Simulation summary

[DFT-PBEsol] InPu (space group P4/mmm), (1 1 0) face, 11.0 Å film: electronic DOS in a window of about ±0.2 eV centered on the Fermi energy = 3.249 states/eV per atom, electron spin polarization in an energy window around EF = 81.99 %, maximum atom-resolved spin moment = 5.215 μ_B
[DFT-r2SCAN] ZnCo2Sc3 (space group P4/mmm), (1 1 0) face, 8.7 Å film: electronic DOS in a window of about ±0.2 eV centered on the Fermi energy = 0.879 states/eV per atom
[DFT-HSE06] CoTa8 (space group I4/mmm), (1 1 0) face, 20.3 Å film: electronic DOS in a window of about ±0.2 eV centered on the Fermi energy = 0.701 states/eV per atom
[GAM] MgIn4Ga4 (space group I4/mmm), (001) surface, 4.7 Å film (remark: doubtful): electronic DOS in a window of about ±0.2 eV centered on the Fermi energy = 0.360 states/eV per atom
[DFT-HSE06] RuCrNbTa, (110)-oriented slab, about 11 Å thick, with Mn for the outermost Cr (remark: doubtful): electronic DOS in a window of about ±0.2 eV centered on the Fermi energy = 0.487 states/eV per atom
[DFT (LDA)] MnW3V4 (space group P4/mmm), (1 1 0) face, 10.6 Å film: electronic DOS in a window of about ±0.2 eV centered on the Fermi energy = 0.842 states/eV per atom
[DFT (LDA)] Al2Ir2La, (100)-oriented slab, about 8 Å thick (on the ordered crystal's own axes), with Ga for the outermost Al: electronic DOS in a window of about ±0.2 eV centered on the Fermi energy = 0.552 states/eV per atom
[DFT-r2SCAN] NiMoTiHf (space group F-43m): electronic DOS in a window of about ±0.2 eV centered on the Fermi energy = 0.471 states/eV per atom, average electron speed at the Fermi level = 3.460 10⁵ m/s
[DFT-HSE06] W4Ti (space group I4/m), (1 1 0) face, 10.0 Å film: electronic DOS in a window of about ±0.2 eV centered on the Fermi energy = 0.664 states/eV per atom
[DFT-HSE06] Ru2Si (space group C2/m): electronic DOS in a window of about ±0.2 eV centered on the Fermi energy = 0.439 states/eV per atom
[DFT (LDA)] Cr6W7 (space group R-3m), (10-11) face, 12.4 Å film: electronic DOS in a window of about ±0.2 eV centered on the Fermi energy = 1.044 states/eV per atom
[SCAN+rVV10] CrZrB (space group P4/nmm): electronic DOS in a window of about ±0.2 eV centered on the Fermi energy = 0.615 states/eV per atom
[HLE17] CrMo3C4 (space group Imm2), (1 0 0) face, 7.1 Å film: electronic DOS in a window of about ±0.2 eV centered on the Fermi energy = 0.497 states/eV per atom
[DFT-HSE06] Zr5VRu4 (space group P4/mmm), (101) surface, 12.7 Å film: electronic DOS in a window of about ±0.2 eV centered on the Fermi energy = 0.283 states/eV per atom, maximum atom-resolved spin moment = 2.706 μ_B
[DFT-HSE06] MgAu2Sn (space group Fm-3m), (110) surface, 7.1 Å film (remark: doubtful): electronic DOS in a window of about ±0.2 eV centered on the Fermi energy = 0.254 states/eV per atom
[DFT-PBEsol] IrTi2Ge2 (space group P4/mnc), (1 0 0) face, 12.8 Å film: electronic DOS in a window of about ±0.2 eV centered on the Fermi energy = 0.641 states/eV per atom
[DFT-HSE06] AlAu2 (space group Pnma), (1 0 0) face, 10.2 Å film (remark: doubtful): electronic DOS in a window of about ±0.2 eV centered on the Fermi energy = 0.286 states/eV per atom
[DFT (LDA)] Mn4Cr3 (space group I4/mmm), (0 0 1) face, 9.7 Å film: electronic DOS in a window of about ±0.2 eV centered on the Fermi energy = 1.285 states/eV per atom
[DFT-r2SCAN] InSn (space group I41/amd), (110) surface, 8.6 Å film (remark: doubtful): electronic DOS in a window of about ±0.2 eV centered on the Fermi energy = 0.471 states/eV per atom
[DFT-HSE06] Zn2AgPd (space group Fm-3m): electronic DOS in a window of about ±0.2 eV centered on the Fermi energy = 0.259 states/eV per atom, average electron speed at the Fermi level = 13.73 10⁵ m/s
[AM05] RhY2Si2, (100)-oriented slab, about 13 Å thick (on the ordered crystal's own axes), with La for the outermost Y: electronic DOS in a window of about ±0.2 eV centered on the Fermi energy = 0.650 states/eV per atom
[DFT-HSE06] SnPd6La2 (space group P-3m1), (10-11) face, 11.6 Å film: electronic DOS in a window of about ±0.2 eV centered on the Fermi energy = 0.414 states/eV per atom
[DFT (LDA)] InAg2Zr (space group Fm-3m), (1 1 0) face, 7.1 Å film: electronic DOS in a window of about ±0.2 eV centered on the Fermi energy = 0.710 states/eV per atom
[DFT (LDA)] Mn2Co3Al (space group Cmmm), (010) surface, 11.9 Å film: electronic DOS in a window of about ±0.2 eV centered on the Fermi energy = 0.857 states/eV per atom, electron spin polarization in an energy window around EF = 19.99 %, maximum atom-resolved spin moment = 2.935 μ_B
[DFT-HSE06] GaZnAg, (11-20)-oriented slab, about 9 Å thick, with Li for the outermost Ag: electronic DOS in a window of about ±0.2 eV centered on the Fermi energy = 0.263 states/eV per atom
[BLYP] Zr3Ti2Ag (space group P4/mmm): electronic DOS in a window of about ±0.2 eV centered on the Fermi energy = 1.245 states/eV per atom
[DFT (LDA)] SrAuGa2Sn (space group Imm2), (100) surface, 8.7 Å film (remark: doubtful): electronic DOS in a window of about ±0.2 eV centered on the Fermi energy = 0.551 states/eV per atom
[DFT-r2SCAN] RhNi4 (space group I4/mmm), (001) surface, 8.7 Å film: electronic DOS in a window of about ±0.2 eV centered on the Fermi energy = 1.286 states/eV per atom, electron spin polarization in an energy window around EF = -69.34 %, maximum atom-resolved spin moment = 0.874 μ_B
[HISS] Fe7GaAl4 (space group P-3m1), (10-10) surface, 3.5 Å film: electronic DOS in a window of about ±0.2 eV centered on the Fermi energy = 0.276 states/eV per atom, electron spin polarization in an energy window around EF = -6.44 %, maximum atom-resolved spin moment = 3.156 μ_B
[DFT-r2SCAN] SrNiAgGe (space group P4/nmm), (100) surface, 5.9 Å film: electronic DOS in a window of about ±0.2 eV centered on the Fermi energy = 0.325 states/eV per atom
[DFT-r2SCAN] ZnIrMnTi, (110)-oriented slab, about 8 Å thick, with Zr for the outermost Ti: electronic DOS in a window of about ±0.2 eV centered on the Fermi energy = 0.459 states/eV per atom, electron spin polarization in an energy window around EF = 4.75 %, maximum atom-resolved spin moment = 3.648 μ_B
[mBEEF] Pt7Ga2Sn (space group I4/mmm), (100) surface, 6.1 Å film: electronic DOS in a window of about ±0.2 eV centered on the Fermi energy = 0.552 states/eV per atom